transition-state theory on ωB97M-V//r2SCAN+rVV10 run on a-Si3N4 with 4.3 NH2/nm² and 4.3 NH/nm², dimethylbis(methylcyclopentadienyl)hafnium adsorbed, at a gas pressure of 10 Pa, in a 2.33 nm² simulation cell (remark: not checked against measurements; one patch of a glass that a learned potential made; the slab has a lower form) finished: log10 of the equilibrium site occupancy (fraction of sites) by the intact molecule at 250 °C, neglecting reactions = -5.5
r2SCAN molecular dynamics run on Si(100)-2×1 fully covered by Br-Si-Si-Br dimers, one impact of a neutral 25 eV Ar atom, incident along the normal, on a line that passes 0.53 Å from Si 2.5 Å below the top and 1.39 Å from Si 3.8 Å below the top, slab at 0 K, depths below the host's highest atom, negative above it (remark: one trajectory, not a mean) finished: instantaneous separation r between the projectile and its nearest neighbour at 37.9 fs = 2.71 angstrom, instantaneous separation r between the projectile and its nearest neighbour at 44.1 fs = 2.75 angstrom, instantaneous separation r between the projectile and its nearest neighbour at 64.2 fs = 1.64 angstrom, instantaneous separation r between the projectile and its nearest neighbour at 86.2 fs = 2.73 angstrom, instantaneous separation r between the projectile and its nearest neighbour at 239.2 fs = 2.77 angstrom, instantaneous separation r between the projectile and its nearest neighbour at 356.8 fs = 2.76 angstrom
PBE0-D3(BJ)//ωB97X-D3(BJ) run on dipolar dissociation (DD) channel e⁻ + SiH(SiH3)2 → H⁻ + [Si(SiH3)2]⁺ + e⁻ (gas phase) (remark: not checked against measurements) finished: thermochemical onset at 0 K = 10.27 eV
r2SCAN+rVV10//rev-vdW-DF2 run on RuO2* → RuO* + O* on the Al-terminated RuAl(100) surface (remark: this method puts whole depositions too far uphill) finished: surface reaction energy ΔE, each adsorbate in its own cell = 0.44 eV